We ran ωB97X-D3(BJ) on gaseous SrBr⁻ (singlet, anion of: strontium monobromide) and found that its zero-point energy E$_{ZP}$ is 0.012 eV and its harm. freq. is 197 1/cm.